{"compound": "monoclinic HfO2", "space_group": "P21/c, no. 14", "system": "F-Sc pair (F_{O}–Sc_{Hf}), charge -1, spin 1/2, on the O site with 3 Hf at a mean 2.08 Å, about C1 symmetry, nucleus: Hf with 7 O at 2.05 to 2.24 Å, 3.39 Å from the atom with the most spin", "method": "HSE06", "remark": "hardly checked against measurements for such a metal; the orbital term is left out, and may be large; the isotropic part lacks core polarization", "principal ¹⁷⁷Hf hyperfine value (smallest in size) [MHz]": 17.5, "principal ¹⁷⁷Hf hyperfine value (middle in size) [MHz]": 20.4, "principal ¹⁷⁷Hf hyperfine value (largest in size) [MHz]": 20.6}
{"compound": "ZrHfO4", "space_group": "Pc, no. 7", "system": "Ga-W pair (Ga_{Hf}–W_{Hf}), polar orthorhombic phase, Hf and Zr in alternate (001) planes, charge 0, spin 1/2, about C1 symmetry, nucleus: Hf with 7 O at 2.02 to 2.27 Å, 3.77 Å from the atom with the most spin", "method": "HSE06", "remark": "hardly checked against measurements for such a metal; the isotropic part lacks core polarization", "principal ¹⁷⁷Hf hyperfine value (smallest in size) [MHz]": 3.10, "principal ¹⁷⁷Hf hyperfine value (middle in size) [MHz]": 3.24, "principal ¹⁷⁷Hf hyperfine value (largest in size) [MHz]": 4.19}